crystal; space group; system; method; result
SnGeTe2; R3m; temperature: 300, bands: hse06, carriers: holes, doping: 19; AMSET without the carriers' screening of phonons (r2SCAN's bands fitted to HSE06's, with spin-orbit coupling); "ratio of POP to total scattering rate for holes in the pristine crystal at T = 300 K 78 %; polar optical phonon scattering rate of holes in the pure crystal at 300 K 18.5 per ps; σ (p = 10¹⁹ cm⁻³, 300 K, AMSET) 554 S/cm; AMSET thermopower at 300 K for 10¹⁹ cm⁻³ hole doping 173 uV/K"
As2Te3; P21/c; temperature: 300, bands: hse06, carriers: holes, doping: 19; AMSET without the carriers' screening of phonons (r2SCAN's bands fitted to HSE06's, with spin-orbit coupling); "ratio of POP to total scattering rate for holes in the pristine crystal at T = 300 K 76 %; polar optical phonon scattering rate of holes in the pure crystal at 300 K 27.0 per ps; σ (p = 10¹⁹ cm⁻³, 300 K, AMSET) 120 S/cm; AMSET thermopower at 300 K for 10¹⁹ cm⁻³ hole doping 343 uV/K"
SnGeSe2; R3m, No. 160; temperature: 300, bands: hse06, carriers: holes, doping: 19; AMSET without the carriers' screening of phonons (r2SCAN's bands fitted to HSE06's, with spin-orbit coupling); "ratio of POP to total scattering rate for holes in the pristine crystal at T = 300 K 65 %; polar optical phonon scattering rate of holes in the pure crystal at 300 K 28.9 per ps; σ (p = 10¹⁹ cm⁻³, 300 K, AMSET) 228 S/cm; AMSET thermopower at 300 K for 10¹⁹ cm⁻³ hole doping 298 uV/K"
half-Heusler PtScSb; -; -; AMSET without the carriers' screening of phonons (r2SCAN's bands fitted to HSE06's, with spin-orbit coupling); "ratio of POP to total scattering rate for holes in the pristine crystal at T = 300 K 93 %; p-type power factor anisotropy at 300 K (AMSET, best-axis peak over worst-axis value at the same doping) 1.0; (S²σ)_max for hole doping along the highest-PF axis (AMSET, T = 300 K) 25.1 μW/(cm K²); σ (p = 10¹⁹ cm⁻³, 300 K, AMSET) 430 S/cm; μp from AMSET at 300 K and 10¹⁹ holes/cm³ 269 cm² V⁻¹ s⁻¹"
BiCuOSe; P4/nmm; -; AMSET without the carriers' screening of phonons (r2SCAN's bands fitted to HSE06's, with spin-orbit coupling); "ratio of POP to total scattering rate for holes in the pristine crystal at T = 300 K 98 %; p-type power factor anisotropy at 300 K (AMSET, best-axis peak over worst-axis value at the same doping) 3.0; (S²σ)_max for hole doping along the highest-PF axis (AMSET, T = 300 K) 17.7 μW/(cm K²); σ (p = 10¹⁹ cm⁻³, 300 K, AMSET) 29 S/cm; μp from AMSET at 300 K and 10¹⁹ holes/cm³ 18 cm² V⁻¹ s⁻¹"
ScAgSe2; P-3m1, No. 164; -; AMSET without the carriers' screening of phonons (r2SCAN's bands fitted to HSE06's, with spin-orbit coupling); "ratio of POP to total scattering rate for holes in the pristine crystal at T = 300 K 98 %; p-type power factor anisotropy at 300 K (AMSET, best-axis peak over worst-axis value at the same doping) 2.0; (S²σ)_max for hole doping along the highest-PF axis (AMSET, T = 300 K) 3.4 μW/(cm K²); σ (p = 10¹⁹ cm⁻³, 300 K, AMSET) 113 S/cm; μp from AMSET at 300 K and 10¹⁹ holes/cm³ 70 cm² V⁻¹ s⁻¹"
Ag3CuSi2Te6; P-1; -; AMSET without the carriers' screening of phonons (r2SCAN's bands fitted to HSE06's, with spin-orbit coupling); "ratio of POP to total scattering rate for holes in the pristine crystal at T = 300 K 93 %; p-type power factor anisotropy at 300 K (AMSET, best-axis peak over worst-axis value at the same doping) 3.9; (S²σ)_max for hole doping along the highest-PF axis (AMSET, T = 300 K) 7.2 μW/(cm K²); σ (p = 10¹⁹ cm⁻³, 300 K, AMSET) 101 S/cm; μp from AMSET at 300 K and 10¹⁹ holes/cm³ 63 cm² V⁻¹ s⁻¹"
CaTi2O5; Cmcm; temperature: 300, carriers: holes, doping: 19; r2SCAN; "ratio of POP to total scattering rate for holes in the pristine crystal at T = 300 K 85 %; polar optical phonon scattering rate of holes in the pure crystal at 300 K 35.4 per ps; hole deformation potential 4.3 eV; high-frequency dielectric constant ε∞ used in the AMSET calculation 5.1; low-frequency dielectric constant used as input to AMSET 38.4"